Calculated properties

crystal	symmetry	system	functional	remark	result
Ni2CuSn	I4/mmm	-2% biaxial strain in the (001) plane	WC	-	density of states within about 0.2 eV of the Fermi level 0.501 states/eV per atom; mean Fermi velocity 5.496 10⁵ m/s
CdPbSb2	I-42d	-	LDA	-	density of states within about 0.2 eV of the Fermi level 0.118 states/eV per atom
AlNb2Mo3	Cmmm	-	r2SCAN	-	density of states within about 0.2 eV of the Fermi level 0.739 states/eV per atom
ZrVPb	I4/mmm	-	HSE06	-	density of states within about 0.2 eV of the Fermi level 0.443 states/eV per atom; shear modulus (Hill average) 49.74 GPa; Young's modulus (Hill average) 132.3 GPa; elastic constant C11 147.6 GPa; elastic constant C12 120.1 GPa; elastic constant C13 111.0 GPa
Mg4IrPdIn2	P-6m2	-	r2SCAN	-	density of states within about 0.2 eV of the Fermi level 0.486 states/eV per atom
AuPd2In	I4/mmm	-	HSE06	-	density of states within about 0.2 eV of the Fermi level 0.216 states/eV per atom
MgScSn2	P4/mmm	-	LDA	-	density of states within about 0.2 eV of the Fermi level 0.530 states/eV per atom
TiHfGe	P4/nmm	-	r2SCAN+rVV10	doubtful: the average over energy may be far from the value at the Fermi level itself, and can even change the other way	density of states within about 0.2 eV of the Fermi level 0.772 states/eV per atom
ScAgCuIn	F-43m	+2% biaxial strain in the (001) plane, other dimensions held	r2SCAN+SOC	-	density of states within about 0.2 eV of the Fermi level 0.372 states/eV per atom; mean Fermi velocity 6.141 10⁵ m/s; energy relative to the unstrained cell 8.859 meV/atom; mean in-plane stress, positive in tension 3.813 GPa
TiNbRu3Ga	Amm2	-	r2SCAN	-	density of states within about 0.2 eV of the Fermi level 0.168 states/eV per atom
Nb4C2SeSTe2	Cm	+1% biaxial strain in the (100) plane	r2SCAN	doubtful	density of states within about 0.2 eV of the Fermi level 0.175 states/eV per atom
Sc2AuIn	P4/mmm	-	BLYP	-	density of states within about 0.2 eV of the Fermi level 0.862 states/eV per atom
InBSb2	P-4m2	+0.8% uniaxial strain along [001]	r2SCAN	-	density of states within about 0.2 eV of the Fermi level 0.083 states/eV per atom; energy relative to the unstrained cell 0.481 meV/atom; uniaxial stress, positive in tension 0.717 GPa
ordered WSi0.5Ge1.5	Amm2	-	PBEsol	-	density of states within about 0.2 eV of the Fermi level 0.224 states/eV per atom; shear modulus (Hill average) 159.4 GPa; Young's modulus (Hill average) 378.3 GPa; Drude plasma energy (mean over directions) 2.667 eV; resistivity times mean free path, ρλ (mean over directions) 42.48 10⁻¹⁶ Ω m²; Poisson's ratio (Hill average) 0.187
Zr2SSeTe2	P3m1	+1.6% uniaxial strain along [11-20]	rVV10	-	density of states within about 0.2 eV of the Fermi level 0.498 states/eV per atom; energy relative to the unstrained cell 1.262 meV/atom; uniaxial stress, positive in tension 0.909 GPa
Sr2CaAlN3	P4/mmm	-	PBEsol	-	density of states within about 0.2 eV of the Fermi level 0.167 states/eV per atom
Ti5Mo	P-3m1	-	LDA	-	density of states within about 0.2 eV of the Fermi level 1.707 states/eV per atom
CaY2Cu	P4/mmm	-	TM	-	density of states within about 0.2 eV of the Fermi level 1.144 states/eV per atom; mean Fermi velocity 2.271 10⁵ m/s
Rh2PdAl	P4/mmm	on the lattice of Rh2CuAl	WC	-	density of states within about 0.2 eV of the Fermi level 0.870 states/eV per atom; mean Fermi velocity 3.149 10⁵ m/s
NiSiGe	F-43m	-	WC	-	density of states within about 0.2 eV of the Fermi level 0.331 states/eV per atom; mean Fermi velocity 7.475 10⁵ m/s
Pb3Ge3Si2	Pmm2	on the lattice of Sn3Ge3Si2	optPBE-vdW	-	density of states within about 0.2 eV of the Fermi level 0.144 states/eV per atom
PtPd	P-6m2	-	LDA	-	density of states within about 0.2 eV of the Fermi level 2.002 states/eV per atom; mean Fermi velocity 2.901 10⁵ m/s; Drude plasma energy (mean over directions) 6.579 eV; Drude plasma energy (in the basal plane) 7.236 eV; Drude plasma energy (along c) 5.015 eV; resistivity times mean free path, ρλ (mean over directions) 4.643 10⁻¹⁶ Ω m²
W2IrNiCu2Al2	P-4m2	on the lattice of Ti2IrNiCu2Al2	BLYP	-	density of states within about 0.2 eV of the Fermi level 0.846 states/eV per atom
Ir2GaAl	P4/mmm	on the lattice of Co2GaAl	LDA	-	density of states within about 0.2 eV of the Fermi level 0.233 states/eV per atom; mean Fermi velocity 4.360 10⁵ m/s
PbTe3	P4/mmm	-	PBEsol	doubtful: the k-mesh, or the interpolation on it, may be too coarse	density of states within about 0.2 eV of the Fermi level 0.428 states/eV per atom; mean Fermi velocity 10.79 10⁵ m/s
RbMoTeO6	P312	+1% uniaxial strain along [0001]	r2SCAN	-	density of states within about 0.2 eV of the Fermi level 0.208 states/eV per atom
AlGa2	Fd-3m	-	HSE06	-	density of states within about 0.2 eV of the Fermi level 0.316 states/eV per atom
PdSi2	I4/mcm	on the lattice of CoSi2	WC	-	density of states within about 0.2 eV of the Fermi level 0.232 states/eV per atom
NbNi5	P-62m	-	PBEsol	-	density of states within about 0.2 eV of the Fermi level 0.842 states/eV per atom; shear modulus (Hill average) 82.17 GPa; Young's modulus (Hill average) 220.6 GPa; elastic constant C11 342.5 GPa; elastic constant C12 194.5 GPa; elastic constant C13 156.9 GPa
ZrV2C2	R-3m	-	r2SCAN	-	density of states within about 0.2 eV of the Fermi level 0.377 states/eV per atom
ordered Hf0.5Zr0.5Cu	P4mm	-	WC	-	density of states within about 0.2 eV of the Fermi level 0.565 states/eV per atom; mean Fermi velocity 4.755 10⁵ m/s
Au3Pd	P6_3/mmc	-	HSE06	-	density of states within about 0.2 eV of the Fermi level 0.259 states/eV per atom